Computed values

B2K2O7U in C2/c was studied in r²SCAN shifted to the HSE06 gap, where its 589 nm index of refraction with vibration direction approximately normal to (100) equals 1.68, its n_b(589 nm) equals 1.74 and its RI at 589 nm (8° from the c axis) equals 1.75.